Simulation summary

CH3C(C)C(CH2)O + O → CH3C(C)C(CH)O + OH reaction with all species adsorbed on Ru(0001) | rev-vdW-DF2 (remark: this method missed its lab check) | activation energy relative to the separately adsorbed reactants 1.89 eV
reaction Mo(C6H6)(CO)3* + O* → Mo(CO)3* + cyclo[CH(O)CHCHCHCHCH]* on Mo(110) | r²SCAN+rVV10//rev-vdW-DF2 (remark: the same calculation in rev-vdW-DF2 missed its lab check; only an estimate, as no saddle converged) | activation energy relative to the separately adsorbed reactants 3.52 eV